ωB97M-V//ωB97X-D3(BJ) run on gas-phase protolysis Ru(Me-amd)2(CO)2 + HCOOH → Ru(Me-amd)(HCOO)(CO)2 + HMe-amd, HMe-amd: N,N'-dimethylacetamidine, Me-amd: N,N'-dimethylacetamidinate finished: Eckart κ(T) for the highest transition state at T = 100 °C = 1, Eckart κ(T) for the highest transition state at T = 200 °C = 1, Eckart κ(T) for the highest transition state at T = 300 °C = 1, Eckart κ(T) for the highest transition state at T = 400 °C = 1
G0W0@ωB97X-D3(BJ)//ωB97X-D3(BJ) run on gaseous Mo(NMe2), name: (dimethylamido)molybdenum (remark: not checked against measurements) finished: binding energy of occupied level 1, counted from the highest, with levels of like energy grouped = 6.3 eV, binding energy of occupied level 2, counted from the highest, with levels of like energy grouped = 7.2 eV, binding energy of occupied level 3, counted from the highest, with levels of like energy grouped = 7.9 eV, binding energy of occupied level 4, counted from the highest, with levels of like energy grouped = 8.1 eV, binding energy of occupied level 5, counted from the highest, with levels of like energy grouped = 9.3 eV, binding energy of occupied level 6, counted from the highest, with levels of like energy grouped = 11.0 eV
r2SCAN+rVV10 run on fully OH-capped Si(111) (1:1 ratio of OH to top-layer Si), etch step (*Si)3Si(OH) + HCl(g) → (*Si)2SiCl(OH) + *SiH (HCl breaking the Si-Si back bond), in-plane cell area of 1.15 nm² finished: zero-point energy correction to the reaction energy relative to the separated reactants = 0.06 eV
optB88-vdW//rev-vdW-DF2 run on reaction Ta(NH2)Cp(CO)3* → TaCp(CO)3* + NH2* on N-terminated ε-TaN(10-11) (remark: this method puts whole depositions too far uphill) finished: reaction energy with each species adsorbed separately = -1.78 eV
hybrid DFT (HSE06) run on cubic ZnTe (zinc telluride) [F-43m], iron-for-zinc substitution, total spin moment of 4 μB in the 0 charge state and 3 μB in the -1 charge state (remark: such energies were too low in their lab check) finished: vertical emission energy for radiative electron capture at charge state 0 = 0.28 eV, vertical absorption energy for exciting an electron from the defect at charge -1 to the conduction band = 0.56 eV, photon energy of vertical emission on hole capture at charge -1, if radiative = 1.68 eV, vertical photoionization energy for hole emission from charge state 0 = 1.96 eV
LAK on r2SCAN geometries run on amorphous In-Ga-Zn-O (In:Ga:Zn = 1:2:1), O atom (bonded to 2 In and 1 Ga; 3.03 Å from the defect) at interstitial H (charge -1; as H on metal; nearest metals Ga at 1.6 Å, In at 2.1 Å, Zn at 2.9 Å, Zn at 3.4 Å and Zn at 3.4 Å) (remark: such values missed their lab check; a learned potential made the glass; usually not the lowest form at this charge; includes a lasting rearrangement of the glass) finished: ¹⁷O QCC (C_Q) = 5.79 MHz
transition-state theory on rev-vdW-DF2//r2SCAN+rVV10 run on Ge(100)-(2×1) with OH-Ge-Ge-H dimers, all oriented the same way along the row, reaction O-H* + SiH(NMe2)3 → O-SiH(NMe2)2* + HNMe2 (first ligand exchange), surface supercell of 1.28 nm² (remark: r2SCAN+rVV10 missed its lab check on barriers) finished: log10 k (s⁻¹) for barrier crossing from the adsorbed state, 100 °C = 4.0, log10 k (s⁻¹) for barrier crossing from the adsorbed state, 200 °C = 5.7, log10 k (s⁻¹) for barrier crossing from the adsorbed state, 300 °C = 6.9, log10 k (s⁻¹) for barrier crossing from the adsorbed state, 400 °C = 7.7
optB88-vdW//rev-vdW-DF2 run on reaction Sc(cyclo[C(CH2)CHCHCHCH])(MeCp)* → Sc(MeCp)* + cyclo[C(CH2)CHCHCHCH]* on Sc/Si-terminated ScSi(010) (axes c < a < b) (remark: the same calculation in rev-vdW-DF2 missed its lab check; DFT didn't follow the whole path) finished: intrinsic activation energy of the surface step, from the adsorbed reactant = 1.59 eV
rev-vdW-DF2 run on alpha-cristobalite SiO2 (101) surface carrying 4.9 × 10¹⁴ single silanols/cm², band of the rock of CH3 bonded to N (the 2nd highest in wavenumber of 3 such; 3 modes per cell) at the reacting site after the step B-O-H* + Hf(NMe2)4 → B-O-Hf(NMe2)3* + HNMe2 (earlier: BCl3 binds at O-H and loses Cl as HCl, then H2O replaces the grafted group's Cl with OH, releasing HCl (twice)), simulation cell of 1.6 nm² (remark: not checked against measurements; the product may have lower forms) finished: IR band intensity per simulation cell (electric field along the surface normal) = 2.9 km/mol
r2SCAN+rVV10 run on hydroxylated monoclinic ZrO2(001), with 7.5 bridging OH per nm², after replacing 1.9 OH per nm² by Cl, reaction OH(surface) + HCl(g) → Cl(surface) + H2O(g), 1.07 nm² cell (remark: not checked against measurements) finished: mean energy change of the reaction on going from zero to this coverage = 0.00 eV, ΔEr averaged over the coverage interval starting at 0.9 nm⁻² and ending at this coverage = 0.00 eV
PBEsol on r2SCAN geometries run on cubic Mo3Si (trimolybdenum silicide) [Pm-3n], zinc-for-silicon substitution, chemical potentials bounded by the elemental phases or spontaneous vacancy formation, competing compounds not considered (remark: not checked against measurements) finished: Zn impurity formation energy in the Mo-rich limit, referenced to bulk Zn = -0.22 eV, Zn impurity formation energy in the Si-rich limit, referenced to bulk Zn = 1.26 eV
DD-RSH-CAM run on cubic ordered Mg0.125Zn0.875Se [F-43m], hydrogen interstitial, ordered alloy finished: H–Se nearest-neighbour bond length for charge +1 = 1.47 Å, H–Zn nearest-neighbour bond length for charge -1 = 1.73 Å
DD-PBE0 on HSE06 geometries run on zinc-blende gallium(III) arsenide [F-43m], carbon-for-arsenic substitution next to a gallium-on-arsenic antisite, charge 0, spin 1/2, about Cs symmetry, nucleus: Ga with 4 As at 2.45 to 2.46 Å, 6.17 Å from the atom with the most spin, mean of 2 alike (remark: probably depends on the cell's size; the isotropic part lacks core polarization) finished: A_iso(⁶⁹Ga) = 14.0 MHz, dipolar hyperfine coupling T(⁶⁹Ga) (A∥ = A_iso + 2T) = 5.90 MHz
hybrid DFT (HSE06) run on interstitial Ga near the a-Al2O3/a-InGa3Zn2O8 interface, 1.8 Å into the amorphous InGa3Zn2O8 from interface 1, bonded to 4 O at charge +3, bonded to 3 O + 1 Zn at charge +1, Fermi level at the VBM of amorphous InGa3Zn2O8, against α-Ga (remark: one site in one model; includes a wider rearrangement of the stack; not converged with the cell's size; a hybrid's energy for a metal is a doubtful reference; not checked against measurements) finished: E^f (q = +1) = -2.59 eV
ωB97M-V/SMD//B3LYP-D4 run on the aqueous oxidation of the Ge-H bond of Ge(SiH3)3-H (a cluster model of SiGe) by H2O2 with HF, 3 further explicit waters, etchant at 1 mol/L, its parts already together, one-step oxidation (remark: this method missed its lab check) finished: Gibbs free energy of the reactant complex relative to the separated reactants at 25 °C = 28.3 kJ/mol, Gibbs free energy of the product complex relative to the separated reactants at 25 °C = -331.6 kJ/mol
DFT (LDA) run on Be-substituted rocksalt MgO (4 Be_Mg per 16-f.u. cell), one quasi-random cell, (001) film clamped to the lattice of NbN, space group P1, pseudocubic axes a ≤ b, single domain at 0 K and fixed strain (remark: not checked against measurements; the rock-salt cell is far from its ideal form; the film keeps a shear from its dopants' order; r2SCAN+rVV10 missed a lab check of how strain shifts anatase's soft mode; r2SCAN+rVV10 misses the rise in permittivity seen in real (Be,Mg)O films) finished: induced OOP polarization at 1 MV/cm (dielectrically softer sense) = 0.61 μC/cm2, capacitive energy density at 1 MV/cm (E ⊥ film plane, softer bias direction) = 0.31 J/cm³
DFT (r2SCAN) run on a-InGaO (In:Ga = 1:2), O atom (neighbours Ga at 1.79 Å (which has 4 O), Ga at 1.87 Å (4 O), Ga at 2.08 Å (5 O)), non-defective cell, melt-quench realization 4 (remark: not checked against measurements; a learned potential made the glass) finished: initial-state O 1s binding energy relative to the average for oxygen in the defect-free film = -0.64 eV
PBE0-D3(BJ)//ωB97X-D3(BJ) run on bimolecular gas-phase abstraction [Cu(dmap)2] + H → [Cu(CH3N(CH3)CH2C(CH3)O)(dmap)] + H2, dmap: 1-dimethylamino-2-propoxide (remark: the same calculation in ωB97M-V missed its lab check on activation energies; spin-contaminated) finished: enthalpic barrier at 298 K from infinitely separated reactants along the singlet reaction path = -9.7 kJ/mol
HSE06 ΔSCF on r2SCAN+rVV10 geometries run on hydroxylated (-111) face of monoclinic-phase HfO2 bearing 2.3 terminal and 2.3 bridging OH groups per square nanometer, C atom (bonded to O and Co; C-O 1.16 Å, C-Co 1.73 Å) of intact adsorbed Co(CO)3(NO), adsorption density 0.76 nm⁻² (remark: its lab check passed, but had no case like this; a bond of the surface opens; less sure, as electrons probably drifted into a level that the hole pulls down) finished: C 1s binding energy (referenced to the vacuum level of the adsorbate-free surface, calibrated to one measured line) = 292.58 eV
rev-vdW-DF2//r2SCAN+rVV10 run on clean (0001) face of β-Si3N4, reaction WF5* → WF4* + F* (further dissociation; following WF6 → WF5* + F*; the grafted W is bonded to three N of the surface), surface supercell of 1.50 nm² (remark: not checked against measurements; the starting surface has a lower form) finished: energy barrier = 0.64 eV, reverse barrier height Eb,rev = 2.55 eV
LAK on r2SCAN geometries run on a-InGaO (In:Ga = 1:1), O atom (bonded to 2 In and 1 Ga; 3.31 Å from the defect) at an O vacancy with one H 3.4 Å away (charge -1; as H on metal; the missing O was bonded to 3 In and 1 Ga; the metals nearest to the vacant site are In at 1.5 Å, In at 2.0 Å, Ga at 2.2 Å, In at 3.3 Å and Ga at 3.6 Å) (remark: such values missed their lab check; a learned potential made the glass; metals trap two of the electrons, and in HSE06 such forms are almost never as stable as charge +1) finished: ¹⁷O QCC (C_Q) = 4.42 MHz
RPBE run on interstitial O at the Σ3 (112)[1-10] symmetric tilt grain boundary in L12 Al3Sc, areal solute density 0.61 atoms/nm² (remark: not checked against measurements) finished: E_seg (best site, relative to the matching site in bulk Al3Sc, negative if bound) = -1.03 eV
HSE06 on r2SCAN geometries run on 3C-SiC (F-43m) with O on 3.12% of the Si sites (1.5×10²¹ cm⁻³), periodic array of neutral dopants, at the undoped r2SCAN lattice, site symmetry mm2, no spin-orbit coupling (remark: not checked against measurements; one dopant per cell can't show mixed charge states) finished: host-band free-carrier density normalised to the dopant density = 0.00
ωB97M-V//r2SCAN+rVV10 run on CHF3/GaN(10-10) adsorption system with a bare substrate, non-dissociative adsorption, θ = 1.01 nm⁻² (remark: not checked against measurements) finished: Ead (negative values indicate attraction to the surface) = -0.62 eV
ωB97X-D3(BJ) run on gaseous Pt(CH3O)2F4 finished: dipole moment = 5.56 D
hybrid DFT (HSE06) run on an O vacancy with added 2 H near the interface of amorphous Al2O3 on amorphous SiO2, 0.5 Å into the amorphous SiO2 from interface 1 (remark: one site in one model; this method missed its lab check) finished: defect level (0/-2) above EV of a-Al2O3 = 5.08 eV
DFT (r2SCAN) run on metastable RuAl(110)/O-terminated α-quartz SiO2(0001) coincidence interface with Ti substituting for Ru, solute occupying an Ru site 0.7 Å from the interface plane, one per 1.26 nm², surface cells matched 10:6, rotated by 0°, SiO2 strained 1.1% and -1% (remark: not checked against measurements; an idealized interface, with no sites tried inside the SiO2; the partner has distorted; the clean interface may be only metastable; the host has moments that may be an artifact; the interface was relaxed in a higher electronic state) finished: solute segregation energy, referenced to a substitutional site in bulk RuAl (negative values favour segregation) = -1.82 eV
HSE06 on r2SCAN+rVV10 geometries run on polar orthorhombic (Pca21) HfO2 with Y on 6.25% of the cation sites and Nb on 6.25% of the cation sites, (001)-oriented film at 0% epitaxial strain, biaxial, one Hf28Y2Nb2O64 special quasirandom structure, uniform switching through the t-phase finished: calculated band gap Eg (at the transition state) = 4.80 eV
ωB97M-V//ωB97X-D3(BJ) run on gas-phase dissociation V(SiMe3)Cl3⁻ → V(SiMe3)Cl2⁻ + Cl (remark: not checked against measurements) finished: energy change on dissociation at 0 K = 4.31 eV
r2SCAN+rVV10 run on hydroxylated wurtzite ZnO(10-10), with 3.0 terminal OH, 3.0 bridging OH and 3.0 H2O per nm², reaction O-H* + Si2Cl6 → O-Si(SiCl3)Cl2* + HCl (first ligand exchange; SiCl3 = trichlorosilyl), 1.34 nm² cell (remark: this method missed its lab check on barriers; a barrierless path may exist; a lower path may exist; a more strongly bound state lies off this path) finished: transition-state energy relative to the adsorbed state = 0.39 eV
harmonic transition-state theory on RPBE//rev-vdW-DF2 run on the reaction cyclo[CH(O)CHCHCHCHCH]* + O* → cyclo[CCHCHCH(O)CHCH]* + OH* on Ir(100) (remark: the barrier may be too low, as DFT didn't follow the whole path; a lower minimum lies just before the saddle) finished: log10 of the site-normalized forward rate constant in s⁻¹ at unit coverages, 200 °C = 0.1, log10 of the site-normalized forward rate constant in s⁻¹ at unit coverages, 300 °C = 2.3, log10 of the site-normalized forward rate constant in s⁻¹ at unit coverages, 400 °C = 3.9
HSE06 ΔSCF run on Si3N4 on the polar faces of GaN, N atom (bonded to 1 N at 1.52 Å, 2 Si at 1.90 to 1.92 Å and 1 Ga at 2.14 Å; 0.0 Å from the defect's centre; 1.4 Å into the amorphous Si3N4 from the interface at the Ga face (0001) of GaN) at an N dangling bond (backed by two Si and one Ga) (charge +1; 1.4 Å into the amorphous Si3N4 from the interface at the Ga face (0001) of GaN) in a stack (remark: atoms' shifts narrowly missed their lab check; one small model of the interface; includes this model's interface dipole) finished: N 1s CLS vs. the mean BE in the defect-free GaN interior = 2.76 eV